{"compound": "TiRuRhZn", "space_group": "P4mm", "method": "DFT-r2SCAN", "lattice constant a [Å]": 3.057, "c-axis lattice parameter [Å]": 5.946}
{"compound": "VMoGe4", "space_group": "Cmme", "method": "DFT-r2SCAN", "lattice constant a [Å]": 4.654, "unit cell dimension b [Å]": 8.194, "c-axis lattice parameter [Å]": 9.297, "theoretical density [g/cm3]": 8.195, "mean NN distance [Å]": 2.653, "average distance between Ge and its 10 nearest neighbours [Å]": 2.709}
{"compound": "FeCo2Ga", "space_group": "Fm-3m", "system": "chromium atom occupying an iron lattice site (Cr(Fe)), 1 in every 8 substituted", "method": "DFT-PBEsol", "lattice constant a [Å]": 5.638, "average distance from the dopant site to its 8 nearest neighbors [Å]": 2.452, "atomic volume change ΔΩ/Ω0 [%]": 0.051}
{"compound": "RbRuCl6", "space_group": "R-3m", "method": "DFT-HSE06", "lattice constant a [Å]": 9.982, "c-axis lattice parameter [Å]": 8.503}
{"compound": "LiCuAl2Se4", "space_group": "I-4", "system": "lead atom occupying a lithium lattice site (Pb(Li)), 1 in every 8 substituted", "method": "DFT-r2SCAN", "lattice constant a [Å]": 5.755, "c-axis lattice parameter [Å]": 10.97, "average distance from the dopant site to its 4 nearest neighbors [Å]": 2.895, "atomic volume change ΔΩ/Ω0 [%]": 2.058}
{"compound": "KBe4As3", "space_group": "P4/mmm", "method": "DFT-r2SCAN", "lattice constant a [Å]": 3.767, "c-axis lattice parameter [Å]": 9.828}
{"compound": "Sc3GaAlN5", "space_group": "R3m", "system": "P substituting for N (site 4 of 5), 1 in 20", "method": "DFT-r2SCAN", "lattice constant a [Å]": 3.139, "c-axis lattice parameter [Å]": 37.93, "average distance from the dopant site to its 6 nearest neighbors [Å]": 2.350, "atomic volume change ΔΩ/Ω0 [%]": 3.625}
{"compound": "SiO2", "space_group": "C2/c", "system": "vanadium atom occupying a silicon lattice site (site 1 of 2), 16.7% V-doped", "method": "DFT-HSE06", "lattice constant a [Å]": 14.26, "unit cell dimension b [Å]": 5.015, "c-axis lattice parameter [Å]": 9.147, "average distance from the dopant site to its 4 nearest neighbors [Å]": 1.762, "atomic volume change ΔΩ/Ω0 [%]": 3.911}
{"compound": "CuSnSb", "space_group": "P3m1", "method": "DFT-r2SCAN", "lattice constant a [Å]": 4.146, "c-axis lattice parameter [Å]": 4.820}
{"compound": "Ge6Si3C", "space_group": "I-4m2", "method": "DFT-r2SCAN", "lattice constant a [Å]": 3.807, "c-axis lattice parameter [Å]": 27.05}
{"compound": "Cd7STe6", "space_group": "R3m", "method": "DFT-r2SCAN", "lattice constant a [Å]": 4.570, "c-axis lattice parameter [Å]": 78.37}
{"compound": "SrNiCu2", "space_group": "R3m", "method": "DFT-r2SCAN", "lattice constant a [Å]": 4.135, "c-axis lattice parameter [Å]": 15.44}
{"compound": "Cr2TaNbC4", "space_group": "R-3m", "system": "Hf substituting for Nb, 1 in 4", "method": "DFT-PBEsol", "lattice constant a [Å]": 3.054, "c-axis lattice parameter [Å]": 28.84, "average distance from the dopant site to its 6 nearest neighbors [Å]": 2.232, "atomic volume change ΔΩ/Ω0 [%]": -0.321}
{"compound": "Sb4Te3", "space_group": "R-3m", "system": "phosphorus atom occupying an antimony lattice site (P(Sb)) (site 2 of 4), 1 in every 32 substituted", "method": "r2SCAN+rVV10", "lattice constant a [Å]": 4.290, "c-axis lattice parameter [Å]": 84.46, "average distance from the dopant site to its 6 nearest neighbors [Å]": 3.016, "atomic volume change ΔΩ/Ω0 [%]": -0.603}
{"compound": "Ga8Se5S3", "space_group": "P3m1", "method": "r2SCAN+D3(BJ)", "lattice constant a [Å]": 3.688, "c-axis lattice parameter [Å]": 31.71}
{"compound": "Ru2Co3Ni5", "space_group": "P3m1", "method": "DFT-PBEsol", "lattice constant a [Å]": 2.537, "c-axis lattice parameter [Å]": 20.05}
{"compound": "FeSi2", "space_group": "Cmce", "system": "Nb substituting for Fe (site 2 of 2), 1 in 16", "method": "DFT-r2SCAN", "lattice constant a [Å]": 9.882, "unit cell dimension b [Å]": 7.773, "c-axis lattice parameter [Å]": 7.798, "average distance from the dopant site to its 8 nearest neighbors [Å]": 2.549, "atomic volume change ΔΩ/Ω0 [%]": 2.136}
{"compound": "Cs2NiCl5", "space_group": "I4mm", "method": "DFT-r2SCAN", "lattice constant a [Å]": 7.283, "c-axis lattice parameter [Å]": 9.946, "theoretical density [g/cm3]": 3.159, "mean NN distance [Å]": 2.570, "average distance between Cs and its 10 nearest neighbours [Å]": 3.608}
{"compound": "Hf2ZrSn2Se10", "space_group": "P-1", "method": "rVV10", "lattice constant a [Å]": 3.837, "unit cell dimension b [Å]": 7.310, "c-axis lattice parameter [Å]": 14.80}
{"compound": "Pt5InGe", "space_group": "P4/mmm", "system": "copper atom occupying a platinum lattice site (Cu(Pt)) (12-fold site), 1 in every 20 substituted", "method": "DFT-r2SCAN", "lattice constant a [Å]": 4.001, "c-axis lattice parameter [Å]": 7.102, "average distance from the dopant site to its 12 nearest neighbors [Å]": 2.820, "atomic volume change ΔΩ/Ω0 [%]": -0.643}
{"compound": "LaRhIn2", "space_group": "Cmcm", "system": "Fe substituting for Rh, 1 in 8", "method": "DFT-r2SCAN", "lattice constant a [Å]": 4.602, "unit cell dimension b [Å]": 10.11, "c-axis lattice parameter [Å]": 7.939, "average distance from the dopant site to its 7 nearest neighbors [Å]": 2.733, "atomic volume change ΔΩ/Ω0 [%]": -0.573}
{"compound": "wurtzite-derived Mg2PN3", "system": "selenium atom occupying a phosphorus lattice site (Se(P)), 1 in every 6 substituted", "method": "DFT-r2SCAN", "lattice constant a [Å]": 9.667, "unit cell dimension b [Å]": 5.616, "c-axis lattice parameter [Å]": 4.952, "average distance from the dopant site to its 4 nearest neighbors [Å]": 1.905, "atomic volume change ΔΩ/Ω0 [%]": 3.891}
{"compound": "Zn3Mo2O9", "space_group": "P21/m", "system": "tungsten atom occupying a molybdenum lattice site (W(Mo)) (site 1 of 2), 1 in every 4 substituted", "method": "DFT-r2SCAN", "lattice constant a [Å]": 7.759, "unit cell dimension b [Å]": 7.110, "c-axis lattice parameter [Å]": 8.359, "average distance from the dopant site to its 4 nearest neighbors [Å]": 1.776, "atomic volume change ΔΩ/Ω0 [%]": 0.095}
{"compound": "TiNi4P2", "space_group": "P42/mnm", "system": "Te substituting for P, 1 in 8", "method": "DFT-r2SCAN", "lattice constant a [Å]": 6.849, "c-axis lattice parameter [Å]": 3.565, "average distance from the dopant site to its 6 nearest neighbors [Å]": 2.424, "atomic volume change ΔΩ/Ω0 [%]": 3.710}
{"compound": "Hf5Ti2C7", "space_group": "P-1", "method": "DFT-r2SCAN", "lattice constant a [Å]": 3.226, "unit cell dimension b [Å]": 7.216, "c-axis lattice parameter [Å]": 7.890}
{"compound": "NbMo3S2Se6", "space_group": "P-6m2", "system": "iodine atom occupying a selenium lattice site (I(Se)) (site 3 of 3), 1 in every 18 substituted", "method": "r2SCAN+D3(BJ)", "lattice constant a [Å]": 3.311, "c-axis lattice parameter [Å]": 25.80, "average distance from the dopant site to its 3 nearest neighbors [Å]": 2.793, "atomic volume change ΔΩ/Ω0 [%]": 1.091}
{"compound": "Ga5AlP2As4", "space_group": "P3m1", "method": "DFT-r2SCAN", "lattice constant a [Å]": 3.945, "c-axis lattice parameter [Å]": 19.52}
{"compound": "hexagonal La2O3", "space_group": "P-3m1", "system": "Se substituting for O (4-fold site), 1 in 27", "method": "DFT-r2SCAN", "lattice constant a [Å]": 4.009, "c-axis lattice parameter [Å]": 6.158, "average distance from the dopant site to its 4 nearest neighbors [Å]": 2.809, "atomic volume change ΔΩ/Ω0 [%]": 4.331}
{"compound": "TiSiO4", "space_group": "F-43m", "method": "DFT-HSE06", "lattice constant a [Å]": 7.869}
{"compound": "Ge5Si", "space_group": "P-6m2", "system": "aluminum atom occupying a silicon lattice site (Al(Si)), 1 in every 8 substituted", "method": "DFT-r2SCAN", "lattice constant a [Å]": 3.970, "c-axis lattice parameter [Å]": 19.67, "average distance from the dopant site to its 4 nearest neighbors [Å]": 2.446, "atomic volume change ΔΩ/Ω0 [%]": 0.442}
{"compound": "Mg2RhBiO6", "space_group": "R3", "system": "Ti substituting for Rh, 1 in 4", "method": "DFT-r2SCAN", "lattice constant a [Å]": 5.270, "c-axis lattice parameter [Å]": 14.10, "average distance from the dopant site to its 6 nearest neighbors [Å]": 1.995, "atomic volume change ΔΩ/Ω0 [%]": 0.319}
{"compound": "Hf3SnSe8", "space_group": "P2/m", "method": "r2SCAN+D3(BJ)", "lattice constant a [Å]": 6.247, "unit cell dimension b [Å]": 7.569, "c-axis lattice parameter [Å]": 6.537}